With GGA-PBEsol, we obtain for SrBa3SeTe3 [Amm2, no. 38] a bulk modulus of 35 GPa.
With WC, we obtain for an arsenic-for-nitrogen substitution (As_N) in MoTaN [P4/nmm, no. 129] (25% As) a density of states within about 0.4 eV of the Fermi level of 0.430 states/eV per atom.
With optB88-vdW, we obtain for a neutral iridium self-interstitial (Ir_i) in Ir6YGe3Si [P-6m2, no. 187] (33-atom cell, from the pure elements) (remark: doubtful: it includes the strain energy of another functional's geometry) a defect formation energy of 4.70 eV.
Calculations on a chlorine-for-carbon substitution (Cl_C) in tetragonal yttrium dicarbide [I4/mmm, no. 139] (1 in 16) with HSE yield a substitution energy of 1.41 eV.
With GGA-PBEsol, we obtain for a gold-for-molybdenum substitution (Au_Mo) in Al5Mo [R-3c, no. 167] (1 in 8) a density of states within about 0.4 eV of the Fermi level of 0.326 states/eV per atom.
With GGA-PBEsol, we obtain for Cd2SSe [I41/amd, no. 141] a volume of 21.0 Å³ per atom.
Calculations on a neutral cobalt-on-nickel antisite (Co_Ni) in NiCoMo2 [P4/mmm, no. 123] (32-atom cell) with PBEsol+DMFT yield a largest lasting moment of a d shell in the paramagnet of 0.381 μB and a largest instantaneous moment of a d shell of 1.759 μB.
With HSE12s, we obtain for Mo3W2S4Se6 [Cm, no. 8] (remark: doubtful: the k-points may have missed a band edge, or a crossing of bands) a theoretical smallest direct gap of 2.010 eV.
Calculations on Sn2Cd2PSb3 [C2, no. 5] with r2SCAN+D3(BJ) (remark: doubtful: so small a gap may close between the k-points) yield a theoretical band gap of 0.02 eV.
With HSE, we obtain for Hf2IrGa3 [R-3m] a theoretical band gap of 0.00 eV.
With PET-OMat-S (machine-learned potential), we obtain for a gallium-for-zinc substitution (Ga_Zn) (12-fold site) in Zn3Zr3N [Fd-3m, no. 227] (1 in 12) a substitution energy of -0.50 eV.
Calculations on the ZnLa2Ca(0 0 1) surface [Immm, no. 71] (6.1 Å film) with r²SCAN yield a mean distance to the nearest neighbour of 3.102 Å, a distance between the film's outermost nuclei of 4.828 Å and a shortest distance between two atoms of 3.039 Å.